Computed values

Crystal  Symmetry  Case  Method  Remark  Result
hexagonal GaYO3  P63cm  tellurium substitutional on gallium (TeGa), 1-in-6 replacement  HSE06 hybrid DFT  doubtful: a missing or small moment may come from starting with too little spin, or none  computed largest E_g near the Fermi energy 1.387 eV; computed HOMO-LUMO energy gap ΔE_HL 0.000 eV; total magnetization of the cell 0.000 μ_B; highest spin moment of any atom 0.000 μ_B
Fe13Ir3  P4/mmm  neutral Ir vacancy (site 2 of 3), 32-atom cell, Ir-rich  DFT (PBEsol)  -  defect formation enthalpy ΔH_f 2.28 eV
Sr3SiO5  P4/ncc  Ca substituting for Sr (6-fold site), 1 in 12  DFT (PBEsol)  -  substitution energy E_sub -0.18 eV
intermetallic ScCoSn4  Fmmm  zinc substitutional on cobalt (ZnCo), 1-in-4 replacement  WC  doubtful: it includes the strain energy of another functional's geometry  substitution energy E_sub 0.80 eV
ZnCa2NAs  P21/m  (010) face, film 5.7 angstroms in thickness  HSE06 hybrid DFT  -  E_vac − E_CBM 2.62 eV
intermetallic W2Rh9Zn  P4/mmm  -  r2SCAN meta-GGA  -  unit cell dimension a 3.827 Å; c-axis lattice parameter 11.45 Å
platinum selenide Pt3Se4  R-3m  phosphorus substitutional on selenium (PSe) (site 2 of 2), 1-in-16 replacement  vdW-DF3-opt1  -  electronic DOS in a window of about ±0.4 eV centered on the Fermi energy 0.327 states/eV per atom
GaAlN2  -  (010) film, about 8 Å thick  HSE06 hybrid DFT  -  E_vac − E_CBM 2.37 eV
intermetallic Mg2IrZn2  C2/c  (001) face, film 9.9 angstroms in thickness  r2SCAN meta-GGA  -  electronic DOS in a window of about ±0.2 eV centered on the Fermi energy 0.317 states/eV per atom
tantalum titanium tin selenide TaTi2SnSe8  P3m1  neutral selenium monovacancy (VSe) (site 5 of 8), 36-atom supercell, elemental reference states  rev-vdW-DF2  doubtful: it includes the strain energy of another functional's geometry  defect formation enthalpy ΔH_f 2.79 eV
chalcopyrite InAgSe2  -  (110) face, film 8.6 angstroms in thickness  DFT (PBEsol)  -  E_vac − E_CBM 4.56 eV
La2ScPt3Si4  P-4m2  neutral Sc-on-Pt antisite (5-fold site), 30-atom cell  r2SCAN meta-GGA  -  electronic DOS in a window of about ±0.4 eV centered on the Fermi energy 0.397 states/eV per atom
intermetallic Y3Rh2Au3  P-62m  -  r2SCAN meta-GGA  -  unit cell dimension a 7.185 Å; c-axis lattice parameter 3.709 Å; crystallographic density D_x 10.65 g/cm3; average nearest-neighbour interatomic distance 2.845 Å; average distance from Au to its 10 nearest neighbors 3.036 Å
geikielite (MgTiO3)  R-3  Ta substituting for Mg, 1 in 14  BEEF-vdW  -  total magnetization of the cell 3 μ_B; highest spin moment of any atom 0.459 μ_B
Ti4C2SSe  P-6m2  F substituting for S, 1 in 4  SevenNet-0 (machine-learned potential)  -  substitution energy E_sub -0.89 eV
ScSeS  C2/m  (001) face, film 10.1 angstroms in thickness  r2SCAN meta-GGA  -  ionisation energy 5.43 eV
AlInAsSb  Pmmn  (100) face, film 12.5 angstroms in thickness  HISS  doubtful: it includes the strain energy of another functional's geometry  specific surface energy 0.28 J m⁻²
platinum tantalum selenide PtTa2Se6  -  neutral selenium monovacancy (VSe) (site 1 of 3) in a sheet, periodic cell with 27 atoms  DFT (PBEsol)  -  electronic DOS in a window of about ±0.4 eV centered on the Fermi energy 0.273 states/eV per atom
intermetallic Ba2MgGa4Al3  P-4m2  neutral barium monovacancy (VBa), periodic cell with 30 atoms  HSE12s  -  electronic DOS in a window of about ±0.4 eV centered on the Fermi energy 0.319 states/eV per atom
InGaS3  P61  Sn substituting for In, 1 in 6  DFT (PBEsol)  doubtful  total magnetization of the cell 0.246 μ_B; highest spin moment of any atom 0.051 μ_B
lanthanum nickel silver silicide LaNiAgSi2  P4/nmm  (100) face, film 8.3 angstroms in thickness  WC  -  electronic DOS in a window of about ±0.2 eV centered on the Fermi energy 0.624 states/eV per atom
Cs2CeI5Br  Cm  -  HSE06 hybrid DFT  doubtful: this method may have relaxed the cell to another structure than the given one  mixing energy relative to Cs2CeBr6 and Cs2CeI6 in the P-3m1 structure 0.916 meV per atom
silver fluoride AgF2  Pbcn  (010) face, film 10.6 angstroms in thickness  HISS+SOC  doubtful: it includes the strain energy of another functional's geometry  specific surface energy 0.86 J m⁻²
GaAl3HgSb4Te  Pm  -  HSE06 hybrid DFT  -  computed bandgap energy 1.20 eV
NiAsS  P213  neutral nickel antisite on the arsenic site (NiAs), periodic cell with 24 atoms  rVV10  -  electronic DOS in a window of about ±0.4 eV centered on the Fermi energy 0.586 states/eV per atom; degree of spin polarisation around E_F -8.03 %; total magnetization of the cell 1.476 μ_B; highest spin moment of any atom 0.754 μ_B
calcium silver sulfide CaAg2S2  P-3m1  (10-11) face, film 9.5 angstroms in thickness  DFT (PBEsol)  -  computed direct gap E_g,dir 1.098 eV
intermetallic MnRhNiGa  F-43m  -  HSE06 hybrid DFT  -  magnetic moment 1.28 μ_B/atom
cadmium zinc oxide Cd2Zn3O5  R-3m  mercury substitutional on cadmium (HgCd), 1-in-8 replacement  r2SCAN meta-GGA  -  unit cell dimension a 3.130 Å; c-axis lattice parameter 39.03 Å; average bond length at the dopant site (6 nearest neighbors) 2.387 Å; atomic volume change ΔΩ/Ω_0 0.546 %
SiGe  Pmm2  neutral silicon monovacancy (VSi) (site 1 of 5), supercell of 64 atoms, under germanium-rich conditions  TM  doubtful: it includes the strain energy of another functional's geometry  defect formation enthalpy ΔH_f 3.05 eV
niobium telluride Nb2Te3  P21/m  (010) face, film 7.2 angstroms in thickness  optPBE-vdW  doubtful: it includes the strain energy of another functional's geometry  specific surface energy 0.76 J m⁻²
BaTeO4  P21/c  hydrogen substitutional on oxygen (HO) (site 3 of 4), 1-in-32 replacement  HSE06 hybrid DFT  doubtful: a label or description may not fit the structure that was computed  average bond length at the dopant site (2 nearest neighbors) 2.098 Å
intermetallic ZrCu4Zn  F-43m  neutral zinc monovacancy (VZn), periodic cell with 24 atoms  r2SCAN-L  -  electronic DOS in a window of about ±0.4 eV centered on the Fermi energy 0.483 states/eV per atom